Al₂ZnY₈ in C2/m, (1 0 0) face, 8.8 Å film by r²SCAN → density of states within about 0.2 eV of the Fermi level 0.981 states/eV per atom
Co₅Fe in P4/mmm, (1 1 0) face, 3.5 Å film by HSE06 (remark: doubtful: the cells may be in different spin or electronic states, so their differences needn't come from the stated change) → density of states within about 0.2 eV of the Fermi level 0.269 states/eV per atom, spin polarisation near the Fermi level -14.08 %, largest spin moment on one atom 3.352 μB
Ni₄CoFe in Pmm2, (1 1 0) face, 4.0 Å film by r²SCAN → density of states within about 0.2 eV of the Fermi level 0.894 states/eV per atom, largest spin moment on one atom 3.234 μB
Ag₂BaSb₂ in P4/nmm by GGA-PBEsol → density of states within about 0.2 eV of the Fermi level 0.330 states/eV per atom, shear modulus (Hill average) 19.74 GPa, Young's modulus (Hill average) 53.44 GPa, elastic constant C11 83.07 GPa, elastic constant C12 41.47 GPa, elastic constant C13 55.08 GPa
Ti₈C₂N₃ in C2/m, (1 1 0) face, 10.2 Å film by r²SCAN → density of states within about 0.2 eV of the Fermi level 0.754 states/eV per atom
MnMoV₂ in Fm3̄m, (1 1 0) face, 8.3 Å film by HSE06 → density of states within about 0.2 eV of the Fermi level 0.601 states/eV per atom
Sr₂P in Fd3̄m, (0 0 1) face, 12.5 Å film by r²SCAN → density of states within about 0.2 eV of the Fermi level 0.469 states/eV per atom
Co₂LuGe₂ in I4/mmm, (1 0 0) face, 3.9 Å film by vdW-DF-cx → density of states within about 0.2 eV of the Fermi level 1.056 states/eV per atom
Sc3GeS2 in P-3m1, (11-20) surface, 7.4 Å film by SG4 → density of states within about 0.2 eV of the Fermi level 0.531 states/eV per atom
Ga₂PdIrSr in P4/nmm by GGA-PBEsol → density of states within about 0.2 eV of the Fermi level 0.501 states/eV per atom
Sn₂Te₂Se in R3̄m by r²SCAN → density of states within about 0.2 eV of the Fermi level 0.421 states/eV per atom
InPt₂Sc₂ in P4/mbm by BEEF-vdW (remark: doubtful) → density of states within about 0.2 eV of the Fermi level 0.593 states/eV per atom